Computed values

PBE0-D3(BJ)/SMD//B3LYP-D4 with no outer waters predicts that the binding of the HO$_2$⁻ anion to [Ca(H$_2$O)$_9$]²⁺ yielding [Ca(HO$_2$)(H$_2$O)$_6$]⁺ + 3 H$_2$O in water (ligand, in any protonation state: peroxide) (remark: the same calculation in ωB97M-V/SMD missed its lab check; the method's mean absolute error on like measurements is 8.8 log units) has a log10 of the association constant at 25 °C of 11.2. ωB97M-V/C-PCM//B3LYP-D4 with no outer waters predicts that the aqueous equilibrium [Fe(NH2OH)2(H2O)4]³⁺ + NH2OH ⇌ [Fe(NH2OH)3(H2O)3]³⁺ + H2O (ligand, in any protonation state: hydroxylamine) (remark: the same calculation in ωB97M-V/SMD missed its lab check) has a log10 of the association constant at 25 °C of 7.0.